DFT results

crystal, case, method, remark, "adatom binding energy Eb, free-atom reference (positive = bound) [eV]"
one Fe adatom on Si(111):H (one H on each surface Si), reactive adsorption included, r2SCAN+rVV10, "this method missed its lab check; it reacts with the surface, and a lower structure may well be missing", 2.59